Simulation summary

With r2SCAN on HSE06 geometries, we obtain for the complex formed by boron replacing magnesium and sodium replacing magnesium in Mg1 O1 (charge +1, spin 1/2, about C1 symmetry, nucleus: Mg with 6 O at 2.05 to 2.15 Å, 2.15 Å from the atom with the most spin) (remark: the isotropic part lacks core polarization) an isotropic HFCC of magnesium-25 of 2.14 MHz and a ²⁵Mg axial hyperfine parameter b (A∥ = a + 2b) of -0.20 MHz.

With PBEsol on HSE06 geometries, we obtain for Mg on Al's site next to Mg on Al's site in alpha-Al2O3 (space group R-3c) (charge -1, spin 1/2, about C1 symmetry, nucleus: Mg with 6 O at 1.95 to 2.06 Å, part of the defect, 2.02 Å from the atom with the most spin) (remark: the isotropic part lacks core polarization) an isotropic HFCC of magnesium-25 of 1.42 MHz and a ²⁵Mg axial hyperfine parameter b (A∥ = a + 2b) of -0.21 MHz.

With r2SCAN on HSE06 geometries, we obtain for Hf on Al's site next to Mg on Al's site in wurtzite AlN (space group P63mc) (charge +1, spin 1/2, about Cs symmetry, nucleus: Mg with 4 N at 1.99 to 2.18 Å, part of the defect, 2.18 Å from the atom with the most spin) (remark: the isotropic part lacks core polarization) an isotropic HFCC of magnesium-25 of 6.37 MHz and a ²⁵Mg axial hyperfine parameter b (A∥ = a + 2b) of -1.93 MHz.